With DFT (r2SCAN), we obtain for Co9Cu2Pd (Immm, No. 71) an average DOS within approximately ±0.4 eV of the Fermi level of 0.793 states/eV per atom, a spin polarisation near the Fermi level of -68.51 %, a highest phonon frequency at q = 0 for the cell used in the calculation of 265.1 cm⁻¹, a largest on-site spin moment of 2.023 μ_B and a mixing energy relative to Co3Pd and Co3Cu in the I4/mmm structure of 1.566 meV per atom. With vdW-DF3-opt1, we obtain for LaIrGe (P4/nmm, No. 129) an average DOS within approximately ±0.2 eV of the Fermi level of 0.747 states/eV per atom. With HSE06+D3, we obtain for CS14 (R-3m, No. 166) (pressure: 6 GPa) a calculated Eg^dir of 3.213 eV. With DFT-PBEsol, we obtain for Cs3Au2I (P4/mmm, No. 123) (remark: without LO-TO splitting) an ω_max(Γ) of 81 cm⁻¹. With optPBE-vdW, we obtain for BaPtF6 (R-3m) an atomic volume of 15.2 Å³ per atom. Calculations on K4TeSe (P4/mmm, No. 123) with PBEsol+D3(BJ)-ATM (remark: doubtful) yield a hole effective mass mh* harmonically averaged over directions of 2.313 m₀. Calculations on Ti2VAg (P42/mmc, No. 131) with r2SCAN+SOC yield an atomic volume of 15.8 Å³ per atom. Calculations on ScTaO4 (I41md, No. 109) with DFT (LDA) (remark: doubtful: it includes the strain energy of another functional's geometry) yield a heat of formation of -3.54 eV/atom.